First-principles data

Q: What does PET-MAD-S 1.6 (machine-learned potential) give for V5Si (space group Cmmm)?
A: The formation energy is -0.27 eV per atom.

Task: estimate the TM result for Ta3Nb3Pt2 (space group R32).
Answer: formation energy -0.40 eV per atom

Task: estimate the DFT (PBEsol) result for AuGaSeTe (space group #9).
Answer: formation energy -0.23 eV per atom

Task: estimate the DFT (LDA) result for Ag6In (space group #12) (remark: doubtful: it includes the strain energy of another functional's geometry).
Answer: formation energy -0.02 eV per atom

Task: estimate the DFT (LDA) result for Pb5SSe3Te (space group #160).
Answer: formation energy -0.50 eV per atom

Task: estimate the PET-OMat-S (machine-learned potential) result for LuSH (space group #194).
Answer: formation energy -1.49 eV per atom

Q: What does rev-vdW-DF2 give for Sn3As4 (space group #215)?
A: The formation energy is -0.03 eV per atom.

Q: What does DFT (LDA) give for LaPtSb (space group #216)?
A: The formation energy is -1.14 eV per atom.

Q: What does DFT (LDA) give for Rb2H2Se (space group #15)?
A: The formation energy is -0.80 eV per atom.

Q: What does DFT (PBEsol) give for Sr2Bi2O2S3 (space group #12)?
A: The formation energy is -1.59 eV per atom.

Task: estimate the DFT (PBEsol) result for Sc2InAlN4 (space group P4mm).
Answer: formation energy -1.24 eV per atom

Q: What does DFT (PBEsol) give for Hg3PClI2 (space group #6)?
A: The formation energy is -0.35 eV per atom.